Relaxed structures from a DFT study of Ge on Al's site at the Sb core of the 90° Shockley partial in AlSb (F-43m)

They can include metastable forms and reference structures, such as a clean host or a free molecule. Learned potentials proposed many of the starting structures, and made any amorphous part.

The defect in the dipole's cell (Al287GeSb288, charge -2, net moment 1 μB), relaxed in r2SCAN:
576
Lattice="21.3824 -21.4636 0.0156 23.9224 21.4636 -0.0279 0 0 17.4789" pbc="T T T"
Sb 22.255 -18.34 0.041
Al 24.75 -17.439 0.035
Sb 17.066 -14.758 0.031
Sb 24.634 -14.763 0.022
Al 19.593 -13.86 0.03
Al 27.12 -13.829 0.01
Sb 11.958 -11.187 0.03
Sb 19.56 -11.175 0.021
Sb 27.077 -11.171 0.004
Al 14.495 -10.269 0.007
Al 22.087 -10.283 0.014
Sb 22.121 -7.603 0.012
Al 32.09 -6.826 0.006
Al 9.373 -6.672 0.027
Al 17.091 -6.693 0.008
Al 24.645 -6.7 0.004
Sb 32.138 -4.193 0.011
Sb 39.445 -4.069 0.027
Sb 9.28 -3.992 0.032
Sb 17.223 -4.015 0.001
Sb 24.773 -4.023 0.001
Al 34.593 -3.227 0.031
Al 4.182 -3.123 0.033
Al 19.789 -3.126 0.003
Sb 20.161 -0.464 -0.001
Sb 41.596 -0.449 0.044
Sb 8.312 3.12 -0.005
Sb 23.031 3.128 -0.003
Sb 38.575 3.061 0.047
Sb 15.641 3.263 -0.006
Al 33.317 3.892 0.027
Al 25.576 4.031 -0.006
Al 41.094 4.018 0.026
Al 18.132 4.086 0
Sb 33.333 6.615 0.011
Sb 18.206 6.743 -0.001
Sb 25.694 6.71 -0.002
Al 20.706 7.625 -0.004
Al 28.236 7.589 0.002
Al 35.872 7.559 0.011
Sb 20.725 10.294 -0.001
Sb 28.269 10.274 0.003
Al 15.716 11.128 0.007
Al 23.234 11.187 -0.002
Al 30.804 11.167 0.012
Sb 15.677 13.787 0.025
Sb 23.192 13.862 0.001
Sb 30.773 13.855 0.004
Al 18.153 14.708 0.023
Al 25.704 14.758 0.002
Sb 25.59 17.432 0.003
Al 20.543 18.353 0.03
Sb 3.817 -0.455 0.123
Al 8.669 0.43 0.075
Al 39.024 0.376 0.128
Al 1.276 0.456 0.069
Al 15.097 0.676 0.322
Al 12.736 0.664 1.411
Sb 13.322 -3.894 2.029
Al 13.261 -6.601 2.127
Sb 31.281 -0.493 2.135
Al 26.439 0.464 2.135
Sb 11.945 3.173 2.064
Al 9.483 7.64 2.123
Sb 18.494 -18.325 2.227
Al 21.002 -17.424 2.225
Sb 20.875 -14.749 2.211
Sb 28.373 -14.722 2.177
Al 15.752 -13.897 2.215
Al 23.386 -13.858 2.204
Sb 15.749 -11.19 2.201
Sb 23.341 -11.183 2.197
Sb 30.837 -11.172 2.164
Al 18.288 -10.283 2.207
Al 25.849 -10.278 2.193
Al 33.36 -10.35 2.177
Al 10.697 -10.242 2.217
Sb 33.346 -7.704 2.174
Sb 18.329 -7.592 2.21
Sb 25.872 -7.607 2.188
Sb 10.708 -7.525 2.209
Al 35.832 -6.795 2.229
Al 20.872 -6.703 2.199
Al 28.384 -6.721 2.175
Sb 5.498 -3.999 2.225
Sb 21.005 -4.022 2.203
Sb 28.481 -4.05 2.17
Al 30.99 -3.164 2.161
Al 15.968 -3.068 2.166
Al 23.55 -3.112 2.184
Ge 38.237 -3.119 2.227
Sb 37.631 -0.529 2.238
Sb 23.88 -0.443 2.185
Al 19.04 0.446 2.218
Al 42.827 0.472 2.205
Sb 34.558 2.98 2.247
Sb 4.616 3.116 2.203
Sb 19.3 3.121 2.187
Sb 26.838 3.127 2.173
Al 37.187 3.877 2.214
Al 21.81 4.033 2.187
Al 29.43 3.98 2.168
Al 7.075 4.079 2.153
Al 14.391 4.151 2.151
Sb 37.137 6.604 2.195
Sb 21.928 6.711 2.184
Sb 29.51 6.676 2.18
Sb 14.456 6.793 2.18
Al 32.072 7.543 2.204
Al 16.967 7.613 2.184
Al 24.447 7.612 2.184
Sb 16.973 10.27 2.189
Sb 24.485 10.292 2.187
Sb 32.095 10.258 2.194
Al 19.469 11.166 2.186
Al 27.01 11.189 2.187
Sb 19.432 13.836 2.19
Sb 26.982 13.872 2.191
Al 21.927 14.744 2.188
Al 29.509 14.781 2.193
Sb 21.81 17.413 2.189
Al 24.299 18.332 2.186
Sb 23.963 21.003 2.2
Sb 35.785 -4.117 2.26
Al 8.024 -3.044 2.258
Sb 16.548 -0.449 2.258
Al 5.125 0.461 2.282
Sb 7.723 -0.369 2.43
Al 33.875 0.349 2.353
Sb 12.775 -0.405 3.943
Sb 14.504 -7.524 4.349
Sb 32.112 -4.247 4.311
Al 12.166 -3.003 4.274
Sb 27.575 -0.458 4.349
Al 30.096 0.425 4.295
Al 39.084 0.396 4.273
Sb 15.557 3.113 4.316
Al 10.744 4.119 4.275
Sb 10.727 6.775 4.295
Sb 22.26 -18.336 4.41
Al 24.758 -17.435 4.404
Sb 17.073 -14.762 4.395
Sb 24.634 -14.763 4.389
Al 19.598 -13.863 4.394
Al 27.132 -13.864 4.377
Sb 11.959 -11.194 4.396
Sb 19.565 -11.182 4.386
Sb 27.08 -11.197 4.372
Al 22.089 -10.288 4.381
Al 29.584 -10.32 4.353
Al 14.485 -10.237 4.376
Sb 29.577 -7.668 4.356
Sb 22.125 -7.61 4.377
Al 32.097 -6.877 4.355
Al 17.067 -6.66 4.392
Al 24.644 -6.702 4.371
Al 9.455 -6.549 4.399
Sb 39.469 -4.07 4.406
Sb 17.165 -3.971 4.401
Sb 24.769 -4.028 4.366
Sb 9.486 -3.815 4.407
Al 4.15 -3.132 4.399
Al 19.755 -3.107 4.385
Al 27.292 -3.128 4.353
Sb 3.788 -0.461 4.4
Sb 41.64 -0.447 4.387
Al 15.275 0.425 4.417
Al 1.259 0.459 4.398
Al 22.686 0.462 4.399
Sb 23.042 3.13 4.37
Sb 30.668 3.071 4.379
Sb 38.586 3.069 4.372
Sb 8.25 3.256 4.37
Al 33.308 3.889 4.433
Al 18.059 4.011 4.364
Al 25.586 4.034 4.358
Al 41.102 4.019 4.374
Sb 33.328 6.611 4.409
Sb 18.173 6.686 4.367
Sb 25.707 6.717 4.364
Al 13.222 7.643 4.363
Al 20.678 7.593 4.369
Al 28.249 7.608 4.359
Al 35.874 7.551 4.381
Sb 13.212 10.288 4.365
Sb 20.709 10.269 4.371
Sb 28.295 10.301 4.367
Al 15.723 11.132 4.371
Al 23.218 11.173 4.372
Al 30.834 11.214 4.37
Sb 15.691 13.785 4.385
Sb 23.178 13.849 4.375
Sb 30.841 13.923 4.37
Al 18.166 14.709 4.363
Al 25.688 14.748 4.373
Sb 25.566 17.422 4.375
Al 20.565 18.354 4.36
Al 34.545 -3.28 4.498
Sb 20.134 -0.444 4.46
Al 8.836 0.666 4.712
Sb 34.086 -0.663 4.876
Al 11.194 0.655 5.794
Sb 31.461 -0.654 6.303
Sb 11.92 3.17 6.442
Sb 30.833 -11.182 6.538
Al 28.382 -6.744 6.544
Sb 28.469 -4.08 6.533
Sb 13.312 -3.892 6.548
Al 30.993 -3.274 6.496
Sb 37.98 -0.447 6.527
Al 26.437 0.478 6.546
Sb 26.823 3.141 6.55
Al 14.413 4.042 6.514
Al 29.396 4.02 6.537
Sb 14.443 6.71 6.53
Al 9.486 7.624 6.496
Al 16.945 7.592 6.548
Al 24.444 7.6 6.55
Al 29.493 14.755 6.55
Sb 18.472 -18.33 6.597
Al 20.987 -17.433 6.594
Sb 20.868 -14.755 6.583
Sb 28.368 -14.719 6.578
Al 23.381 -13.865 6.576
Al 15.797 -13.85 6.577
Sb 15.77 -11.158 6.557
Sb 23.336 -11.188 6.568
Al 18.307 -10.273 6.569
Al 25.845 -10.286 6.555
Al 33.342 -10.325 6.563
Al 10.698 -10.245 6.58
Sb 33.331 -7.68 6.564
Sb 18.345 -7.591 6.56
Sb 25.867 -7.616 6.554
Sb 10.707 -7.53 6.58
Al 35.837 -6.837 6.595
Al 20.885 -6.703 6.561
Al 13.257 -6.601 6.555
Sb 35.803 -4.196 6.624
Sb 5.47 -4.033 6.573
Sb 21.019 -4.028 6.555
Al 7.983 -3.068 6.572
Al 23.562 -3.117 6.554
Al 38.194 -3.12 6.584
Al 15.925 -3.036 6.609
Sb 23.913 -0.451 6.568
Al 4.904 0.448 6.626
Al 18.826 0.455 6.631
Al 42.83 0.469 6.586
Sb 4.607 3.125 6.578
Sb 19.273 3.113 6.555
Sb 34.747 3.082 6.623
Al 21.797 4.019 6.551
Al 37.297 3.988 6.577
Al 7.075 4.085 6.582
Sb 21.922 6.701 6.553
Sb 29.498 6.706 6.552
Sb 37.198 6.683 6.563
Al 32.055 7.577 6.569
Sb 16.964 10.256 6.556
Sb 24.48 10.28 6.555
Sb 32.088 10.282 6.56
Al 19.459 11.169 6.55
Al 27.005 11.172 6.553
Sb 19.422 13.843 6.555
Sb 26.969 13.853 6.555
Al 21.918 14.753 6.557
Sb 21.794 17.426 6.559
Al 24.291 18.339 6.56
Sb 23.998 21.018 6.579
Sb 7.39 -0.446 6.667
Sb 16.216 -0.364 6.778
Al 35.467 0.482 6.811
Sb 11.156 -0.432 8.306
Al 11.795 -3.032 8.636
Al 30.35 0.434 8.583
Al 10.754 4.105 8.639
Al 27.123 -13.822 8.75
Sb 27.085 -11.161 8.743
Al 14.498 -10.267 8.747
Al 29.596 -10.292 8.723
Sb 14.539 -7.571 8.717
Sb 29.604 -7.633 8.731
Al 32.114 -6.779 8.745
Al 17.093 -6.692 8.749
Al 24.652 -6.697 8.742
Sb 32.153 -4.125 8.728
Sb 39.456 -4.078 8.743
Sb 17.225 -4.014 8.742
Sb 24.788 -4.018 8.737
Al 19.792 -3.124 8.746
Al 27.322 -3.112 8.72
Sb 20.166 -0.462 8.744
Sb 27.748 -0.451 8.658
Al 22.696 0.463 8.738
Sb 8.311 3.119 8.736
Sb 23.032 3.131 8.74
Sb 30.705 3.099 8.692
Sb 15.641 3.264 8.734
Al 25.576 4.033 8.738
Al 18.131 4.091 8.74
Sb 33.333 6.643 8.747
Sb 18.203 6.748 8.737
Sb 25.693 6.712 8.741
Sb 10.717 6.758 8.679
Al 13.223 7.607 8.712
Al 20.703 7.633 8.736
Al 28.235 7.591 8.744
Al 35.881 7.561 8.748
Sb 13.214 10.258 8.717
Sb 20.72 10.303 8.74
Sb 28.268 10.276 8.745
Al 15.72 11.126 8.744
Al 23.229 11.192 8.739
Al 30.803 11.169 8.749
Sb 23.185 13.866 8.743
Sb 30.772 13.857 8.744
Al 18.166 14.724 8.739
Al 25.698 14.759 8.742
Sb 25.582 17.433 8.743
Al 20.536 18.335 8.747
Sb 22.255 -18.339 8.782
Al 24.75 -17.436 8.775
Sb 17.072 -14.75 8.77
Sb 24.637 -14.759 8.762
Al 19.598 -13.854 8.769
Sb 11.961 -11.185 8.768
Sb 19.564 -11.171 8.76
Al 22.091 -10.279 8.754
Sb 22.127 -7.599 8.751
Al 9.372 -6.672 8.767
Sb 9.278 -3.992 8.773
Al 34.654 -3.289 8.834
Al 4.176 -3.125 8.773
Sb 41.626 -0.456 8.766
Al 8.667 0.429 8.817
Al 39.073 0.397 8.801
Al 1.274 0.456 8.816
Sb 38.589 3.072 8.772
Al 33.321 3.933 8.767
Al 41.103 4.028 8.762
Sb 15.692 13.778 8.768
Sb 3.815 -0.455 8.865
Sb 35.073 -0.699 9.128
Al 15.095 0.677 9.063
Al 12.734 0.664 10.151
Sb 13.323 -3.893 10.768
Sb 11.945 3.173 10.804
Sb 28.369 -14.725 10.917
Al 23.387 -13.856 10.944
Sb 15.752 -11.188 10.941
Sb 23.345 -11.18 10.936
Sb 30.829 -11.177 10.904
Al 18.291 -10.28 10.946
Al 25.852 -10.274 10.932
Al 33.347 -10.35 10.915
Sb 33.334 -7.708 10.915
Sb 18.333 -7.589 10.949
Sb 25.88 -7.602 10.926
Sb 10.71 -7.524 10.948
Al 20.877 -6.7 10.938
Al 28.392 -6.714 10.915
Al 13.262 -6.599 10.866
Sb 21.017 -4.019 10.942
Sb 28.495 -4.041 10.912
Al 31.011 -3.166 10.914
Al 38.243 -3.159 10.946
Al 15.968 -3.067 10.906
Al 23.566 -3.109 10.924
Sb 31.307 -0.493 10.851
Sb 37.748 -0.55 10.899
Sb 23.925 -0.442 10.917
Al 26.503 0.455 10.872
Sb 4.613 3.114 10.943
Sb 19.299 3.126 10.926
Sb 26.849 3.124 10.909
Al 37.195 3.871 10.947
Al 21.809 4.039 10.928
Al 29.439 3.974 10.916
Al 7.071 4.077 10.893
Al 14.39 4.152 10.89
Sb 37.141 6.601 10.933
Sb 21.925 6.718 10.925
Sb 29.515 6.673 10.919
Sb 14.456 6.793 10.919
Al 9.478 7.636 10.863
Al 16.967 7.616 10.924
Al 24.445 7.616 10.926
Al 32.071 7.557 10.946
Sb 16.974 10.27 10.93
Sb 24.481 10.296 10.928
Sb 32.094 10.268 10.933
Al 19.465 11.184 10.927
Al 27.007 11.191 10.929
Sb 19.418 13.852 10.931
Sb 26.977 13.874 10.932
Al 21.914 14.752 10.929
Al 29.504 14.78 10.934
Sb 21.794 17.421 10.931
Al 24.285 18.33 10.928
Sb 23.953 21.002 10.944
Sb 18.49 -18.327 10.966
Al 20.998 -17.425 10.965
Sb 20.876 -14.749 10.951
Al 15.755 -13.895 10.954
Al 10.699 -10.241 10.956
Al 35.828 -6.84 10.981
Sb 35.818 -4.205 11.025
Sb 5.492 -4 10.966
Al 8.02 -3.045 10.998
Sb 16.547 -0.447 10.998
Al 19.039 0.45 10.958
Al 5.12 0.459 11.025
Al 42.812 0.467 10.951
Sb 34.547 3.025 10.983
Al 33.82 0.421 11.126
Sb 7.719 -0.37 11.171
Sb 12.775 -0.405 12.682
Al 12.166 -3.003 13.012
Al 10.743 4.119 13.014
Sb 10.726 6.774 13.034
Al 24.755 -17.435 13.144
Sb 17.075 -14.758 13.134
Sb 24.632 -14.762 13.129
Al 19.599 -13.861 13.133
Al 27.131 -13.862 13.117
Sb 11.963 -11.192 13.135
Sb 19.568 -11.179 13.125
Sb 27.08 -11.195 13.113
Al 22.092 -10.285 13.12
Al 29.583 -10.314 13.094
Al 14.488 -10.234 13.115
Sb 29.577 -7.661 13.099
Sb 22.13 -7.607 13.116
Sb 14.507 -7.522 13.088
Al 32.093 -6.853 13.093
Al 17.07 -6.658 13.13
Al 24.65 -6.698 13.11
Al 9.454 -6.549 13.138
Sb 32.112 -4.22 13.083
Sb 17.168 -3.969 13.138
Sb 24.784 -4.024 13.106
Sb 9.485 -3.816 13.145
Al 4.141 -3.134 13.141
Al 19.76 -3.105 13.121
Al 27.311 -3.119 13.101
Sb 3.78 -0.462 13.143
Sb 27.638 -0.454 13.097
Sb 41.598 -0.452 13.124
Al 30.192 0.401 13.083
Al 39.03 0.424 13.059
Al 1.248 0.456 13.143
Al 22.702 0.459 13.126
Sb 15.557 3.114 13.055
Sb 23.047 3.129 13.105
Sb 30.683 3.068 13.123
Sb 38.583 3.091 13.126
Sb 8.249 3.254 13.109
Al 18.059 4.014 13.103
Al 25.592 4.029 13.097
Al 41.104 4.022 13.115
Sb 33.329 6.633 13.149
Sb 18.172 6.689 13.108
Sb 25.71 6.714 13.101
Al 13.22 7.643 13.1
Al 20.675 7.602 13.11
Al 28.253 7.603 13.1
Al 35.88 7.554 13.12
Sb 13.211 10.287 13.1
Sb 20.703 10.28 13.114
Sb 28.295 10.298 13.105
Al 15.726 11.125 13.118
Al 23.213 11.179 13.113
Al 30.834 11.214 13.113
Sb 15.703 13.77 13.138
Sb 23.169 13.855 13.117
Sb 30.841 13.922 13.11
Al 18.167 14.735 13.122
Al 25.681 14.75 13.115
Sb 25.554 17.424 13.119
Al 20.542 18.343 13.118
Sb 22.256 -18.337 13.151
Sb 39.462 -4.065 13.153
Al 34.564 -3.283 13.184
Sb 20.145 -0.442 13.192
Al 15.274 0.426 13.155
Al 33.304 3.921 13.177
Sb 34.174 -0.666 13.512
Al 8.837 0.666 13.451
Al 11.194 0.656 14.533
Sb 31.509 -0.637 15.164
Sb 11.92 3.17 15.181
Al 9.485 7.622 15.234
Sb 18.467 -18.333 15.341
Al 20.983 -17.436 15.335
Sb 20.865 -14.757 15.323
Sb 28.366 -14.72 15.317
Al 23.379 -13.866 15.316
Al 15.799 -13.847 15.317
Sb 15.771 -11.155 15.297
Sb 23.335 -11.188 15.308
Sb 30.83 -11.185 15.275
Al 18.308 -10.271 15.308
Al 25.844 -10.284 15.295
Al 33.34 -10.328 15.295
Al 10.698 -10.246 15.319
Sb 33.323 -7.685 15.297
Sb 18.346 -7.59 15.299
Sb 25.866 -7.614 15.295
Sb 10.708 -7.53 15.319
Al 35.825 -6.83 15.324
Al 20.886 -6.703 15.299
Al 28.38 -6.734 15.286
Al 13.257 -6.601 15.294
Sb 28.475 -4.068 15.289
Sb 5.471 -4.034 15.31
Sb 21.02 -4.028 15.292
Sb 13.313 -3.892 15.286
Al 31.002 -3.252 15.278
Al 7.984 -3.069 15.31
Al 23.563 -3.117 15.29
Al 38.176 -3.136 15.313
Al 15.925 -3.036 15.346
Sb 23.918 -0.452 15.297
Sb 37.965 -0.467 15.317
Al 26.443 0.472 15.278
Al 42.797 0.462 15.322
Sb 4.607 3.124 15.316
Sb 19.274 3.112 15.292
Sb 26.828 3.136 15.288
Sb 34.751 3.092 15.341
Al 14.413 4.043 15.252
Al 21.799 4.017 15.285
Al 29.406 4.009 15.286
Al 37.291 4 15.326
Al 7.075 4.084 15.32
Sb 14.442 6.71 15.268
Sb 21.922 6.699 15.288
Sb 29.501 6.698 15.292
Sb 37.2 6.692 15.309
Al 16.946 7.59 15.292
Al 24.445 7.598 15.286
Al 32.056 7.574 15.318
Sb 16.964 10.253 15.304
Sb 24.481 10.279 15.291
Sb 32.089 10.279 15.303
Al 19.457 11.174 15.301
Al 27.006 11.171 15.291
Sb 19.416 13.85 15.308
Sb 26.969 13.852 15.292
Al 21.914 14.757 15.305
Al 29.493 14.754 15.289
Sb 21.786 17.431 15.313
Al 24.285 18.34 15.311
Sb 23.976 21.018 15.323
Sb 35.78 -4.191 15.352
Sb 7.39 -0.447 15.405
Al 4.905 0.448 15.363
Al 18.829 0.454 15.363
Sb 16.218 -0.364 15.514
Al 35.482 0.494 15.462
Sb 11.158 -0.433 17.044
Al 30.28 0.403 17.341
Al 11.797 -3.032 17.374
Sb 34.21 -0.64 17.43
Sb 27.685 -0.449 17.429
Sb 30.694 3.074 17.445
Al 10.755 4.105 17.378
Sb 10.717 6.758 17.418
Al 29.587 -10.309 17.461
Sb 29.581 -7.656 17.471
Sb 14.537 -7.573 17.456
Al 27.3 -3.109 17.465
Al 22.689 0.461 17.465
Al 13.224 7.606 17.451
Sb 13.213 10.257 17.452
